Simulation summary

formula & symmetry & functional & computed band-gap energy [eV] \\
\hline
Ag7AuGa2Sb & Cm & r2SCAN & 0.00 \\